Simulation summary

When NaAlS2 (space group P-3m1) is calculated with WC, the K0 is 62 GPa.
We ran PBEsol on W2VSi2Ge (space group Cmmm) and found that its volume per atom is 14.1 A^3/atom.